Simulation summary

Calculations on GaMo4Te8 (F-43m) with r2SCAN+rVV10 yield a volume of 25.1 Å³ per atom. With r2SCAN, we obtain for Y5Sc5Si6 (Amm2) a Curie Weiss temperature of 14 K. With r2SCAN+rVV10 shifted to the HSE06 gap, we obtain for YAsS₄ (P-1, No. 2) a refractive index at 589 nm (at 31° from c) of 2.40, a refractive index at 589 nm (at 25° from b) of 2.51 and a refractive index at 589 nm (nearly perpendicular to the bc plane) of 2.63. With r2SCAN+rVV10, we obtain for C11H19N3O6 (P-1) an electrons per atom (filled shells, C 2p) of 2.7, a band centre from the valence band top (filled shells, C 2p) of -4.97 eV, an electrons per atom (filled shells, H 1s) of 0.6, a band centre from the valence band top (filled shells, H 1s) of -5.71 eV, an electrons per atom (filled shells, O 2p) of 4.8 and a band centre from the valence band top (filled shells, O 2p) of -2.72 eV. With r2SCAN, we obtain for RhNb₃(PO₄)₆ (R3, No. 146) a volume of 13.9 Å³ per atom. Calculations on GaI2Cl (P-1) with r2SCAN+rVV10 yield an energy of formation of -0.81 eV per atom. With r2SCAN+rVV10, we obtain for GaNb₄Te₆Se₂ (Imm2, No. 44) a hole mass (along b) of 1.2 m_e, a hole mass (along c) of 3.9 m_e and a hole mass (along a) of 4.4 m_e. With r2SCAN+rVV10, we obtain for CsBaYCl6 (P-31c) a distance to the next valence band of 0.00 eV. With r2SCAN+U, we obtain for Mg₆CrO₈ (Fm-3m, No. 225) an effective density of valence states at 300 K of 7.9e+20 per cm³, a distance to the next valence band of its spin of 0.00 eV and a distance to the valence top of the other spin of 0.77 eV. With r2SCAN+rVV10, we obtain for La₆BiAs₃P₂ (C2/m, No. 12) a reflectance (450 nm) of 33 %, a reflectance (550 nm) of 31 %, a reflectance (633 nm) of 33 % and a reflectance (650 nm) of 34 %. Calculations on Pu₂(CN₂)₃ (C2/m, No. 12) with r2SCAN yield an electron density of states mass of 7.9 m_e, an effective density of conduction states at 300 K of 5.6e+20 per cm³, a distance to the next conduction band of its spin of 0.04 eV, a hole mass of 3.0 m_e, a hole density of states mass of 4.0 m_e and an effective density of valence states at 300 K of 2e+20 per cm³. With r2SCAN, we obtain for perovskite LaPdO₃ an elastic constant (C11) of 194 GPa, an elastic constant (C12) of 155 GPa, an elastic constant (C13) of 151 GPa, an elastic constant (C22) of 229 GPa, an elastic constant (C23) of 157 GPa and an elastic constant (C33) of 223 GPa.